According to GGA-PBE, GeSi3O8 (space group P2/m, No. 10) has a harmonic average of the effective mass of holes over crystal directions of 1.293 m0.
At the PBE0 level, HfTiO4 (hafnium titanate) (space group I41/amd, No. 141) shows a calculated E_gap of 5.98 eV. Experimentally, HfTiO4 (orthorhombic, Pbcn) has an optical gap of 3.42 eV (film, annealed, indirect allowed transition, XPS Hf:Ti 0.38:0.62, optical absorption).
At the GGA-PBE level, Be3TlPBi2 (space group P-6m2, No. 187) shows an atomic volume of 22.5 Å³/atom.
At the PBE+D3 level, InAlCO (space group P3m1, No. 156) (ε_biax = +2.4% in the (0001) plane, all other strains zero) (remark: doubtful: the average over energy may be far from the value at the Fermi level itself, and can even change the other way) shows an electronic density of states near the Fermi level (within about 0.2 eV) of 0.142 states/eV per atom.